compound & symmetry & system & functional & adsorption energy of intact CH$_4$ (r²SCAN) [eV] \\
\hline
Pd5Te & C2/m & (110) surface & r2SCAN & -0.14 \\
Zn$_3$Pd$_3$IrLi & R$\bar{3}$m, rhombohedral & (10$\bar{1}$1) surface plane & r2SCAN & -0.13 \\
Pt$_3$TbH & R3m, rhombohedral & (11$\bar{2}$0) surface plane & r2SCAN & -0.30 \\
RhVO$_4$ (rhodium vanadate) & Cmcm, orthorhombic & (011) surface plane & r2SCAN & -0.53 \\